Computed values

CsPt2 in Fd-3m; GGA-PBE; total magnetic moment per atom 0.00 Bohr magnetons per atom
CaAcNi4 in F-43m, (110) surface, no spin; r²SCAN; surface energy per unit area 0.90 J m-2
Ba3Mg2 in P4/mbm; GGA-PBEsol; ΔEf 0.01 eV atom⁻¹
Cu3PSe2S2 in Pmn21; HSE; computed minimum vertical gap between the valence and conduction bands 1.61 eV